Computed values

| Compound | Case | Functional | Remark | Result |
|---|---|---|---|---|
| reaction HI* → H* + I* on Ru(0001) precovered with 2.9 tmm per nm² | 1.02 nm² cell, tmm: trimethylenemethane | r2SCAN+rVV10//rev-vdW-DF2 | the same calculation in rev-vdW-DF2 missed its lab check on clean surfaces' barriers | activation energy from the adsorbed reactant 0.09 eV; reverse barrier height, E_b,rev, from products at infinite separation on the surface 2.71 eV |
| reaction Rh(C2H4)2(acac)* → Rh(C2H4)2* + acac* on Rh(111) precovered with 1.3 acac per nm² | 1.57 nm² cell, acac: acetylacetonate | optB88-vdW//rev-vdW-DF2 | the same calculation in rev-vdW-DF2 missed its lab check on clean surfaces' barriers | activation energy from the adsorbed reactant 0.55 eV; ΔE_TS relative to the clean surface (gas-phase reference for both) 0.17 eV |
| adsorbed CH3NC(CH)N → adsorbed CH3NCCH + adsorbed N on θ-CuAl2(101) with Al/Cu termination | - | RPBE//rev-vdW-DF2 | the surface itself rearranges | activation energy from the adsorbed reactant 1.16 eV |
| RuH2(PF3)4* → RuH2(PF3)3* + PF3* on Al-terminated RuAl(100) with 4.3 C2H5 nm⁻² preadsorbed | 1.61 nm² cell | r2SCAN+rVV10//rev-vdW-DF2 | the same calculation in rev-vdW-DF2 missed its lab check on clean surfaces' barriers; an adsorbed state may be short-lived; only a state on top of the layer, and a chemisorbed one may have been missed; the barrier may be too high, as the path starts above the reactants' lowest state | activation energy from the adsorbed reactant 1.49 eV |
| dissociation of adsorbed Al(CH3)2Cl into adsorbed Al(CH3)Cl and CH3 on Al-terminated Al3Ta(110) with 7.2 preadsorbed Br atoms per nm² | 1.4 nm² cell | optB88-vdW//rev-vdW-DF2 | the same calculation in rev-vdW-DF2 missed its lab check on clean surfaces' barriers; the surface itself rearranges; the layer rearranges into a lower form than its reference; the barrier may be far too high, as the path may not begin at the reactant's lowest pose; counts from the reactant's rearranged layer; the top may be too high, as its layer is in a higher form than the reactant's; may include a further rebuilding of the surface | activation energy from the adsorbed reactant 1.35 eV |
| the reaction Ni(CH3)Cl* → NiCl* + CH3* on Al-terminated NiAl(100) | - | optB88-vdW//rev-vdW-DF2 | the same calculation in rev-vdW-DF2 missed its lab check; the saddle has no imaginary mode on a rigid slab | activation energy from the adsorbed reactant 0.46 eV |
| loss of one H atom from adsorbed HCOOH to the Mo(321) surface, leaving HCOO* and H*, at a chlorine precoverage of 7.2 atoms per nm² | 1.11 nm² cell | rev-vdW-DF2 | this method missed its lab check on clean surfaces' barriers; the layer rearranges into a higher form than its reference, and a lower one may exist | activation energy from the adsorbed reactant 0.35 eV |
| the reaction Al(Me-amd)(CH3)* → Al(CH3)* + Me-amd* on Al-terminated Ni2Al3(10-11) | Me-amd: N,N'-dimethylacetamidinate | optB88-vdW//rev-vdW-DF2 | the same calculation in rev-vdW-DF2 missed its lab check | activation energy from the adsorbed reactant 0.84 eV |
| elementary step SiI2* → SiI* + I* on Si-terminated MoSi2(10-11) (hexagonal phase) | - | rev-vdW-DF2 | this method missed its lab check; the surface itself rearranges | activation energy from the adsorbed reactant 0.06 eV |
| OC(O)CFO* fragmentation step giving CFO* + CO2* on an Ir(100) slab | - | rev-vdW-DF2 | this method missed its lab check | activation energy from the adsorbed reactant 0.69 eV |
| reaction Al(CH3CH(CH2)CH3)2(acac)* → Al(CH3CH(CH2)CH3)(acac)* + CH3CH(CH2)CH3* on Al/Cu-terminated η2-CuAl(001) (axes b < c < a) | acac: acetylacetonate | RPBE//rev-vdW-DF2 | - | activation energy from the adsorbed reactant 0.55 eV; apparent activation energy relative to the gas-phase reactant 0.39 eV |
| decomposition of adsorbed CH3N(CH3)CH2CH2N(CH2)CH2 to adsorbed CH3N(CH3)CH2CH2NCH2 and adsorbed CH2 on Co/Si-terminated CoSi2(110) | - | optB88-vdW//rev-vdW-DF2 | the same calculation in rev-vdW-DF2 missed its lab check | activation energy from the adsorbed reactant 0.57 eV |
| the reaction SiF3N(CH3)2* → SiF2N(CH3)2* + F* on Si/Ti-terminated C54-TiSi2(131) (axes a < b < c) | - | r2SCAN+rVV10//rev-vdW-DF2 | the same calculation in rev-vdW-DF2 missed its lab check; DFT didn't follow the whole path | activation energy from the adsorbed reactant 0.25 eV; apparent activation energy relative to the gas-phase reactant -0.97 eV |
| reaction C2H2* → 2 CH* on Si-terminated Mo3Si(110) precovered with 11.8 N per nm² | 1.35 nm² cell | optB88-vdW//rev-vdW-DF2 | the same calculation in rev-vdW-DF2 missed its lab check on clean surfaces' barriers; the surface itself rearranges; the layer rearranges into a higher form than its reference, and a lower one may exist; the layer has a lower arrangement that the search missed; the layer rearranges into a lower form than its reference; may include a further rebuilding of the surface | activation energy from the adsorbed reactant 1.46 eV; reverse barrier height, E_b,rev, from products at infinite separation on the surface 1.92 eV |
| the reaction Mo(N(CH3)2)4(NH2)* → Mo(N(CH3)2)4* + NH2* on Mo/N-terminated β-Mo2N(001) | - | r2SCAN+rVV10//rev-vdW-DF2 | the same calculation in rev-vdW-DF2 missed its lab check; may include the slab's own magnetism | activation energy from the adsorbed reactant 1.01 eV |
| CHNH2* → NH2* + CH* step on Al-terminated D0₂₃ ZrAl3(110) | - | rev-vdW-DF2 | this method missed its lab check | activation energy from the adsorbed reactant 0.73 eV |